1. Heusler ScPd2Al in No. 225, (110) facet, thickness t = 11.1 Å: r2SCAN meta-GGA N(E) within ~0.2 eV of EF 0.568 states/eV per atom